Calculated properties

formula & symmetry & method & result \\
\hline
monoclinic Ca2ErPaSb4 & P2/m, no. 10 & r2SCAN+rVV10 shifted to the HSE06 gap & refractive index in the long-wavelength limit 4.08; optical dielectric constant 16.7; RI at 589 nm 3.44; optical anisotropy Δn in the long-wavelength limit 0.357; Δn(589 nm) 0.286; direct absorption onset at α = 1 μm⁻¹ 0.68 eV \\
tetragonal Ta5W4Pt & P4/mmm, no. 123 & DFT-r2SCAN & plasma energy ħω_p 4.56 eV; v_F,rms 4.92 ×10⁵ m/s; resistivity–mean free path product (ρλ) 13.1 ×10⁻¹⁶ Ω m²; lowest plasma frequency ω_p 3.83 eV; Drude plasma energy (maximum over directions) 4.89 eV; ρλ product along the best axis 11.1 ×10⁻¹⁶ Ω m² \\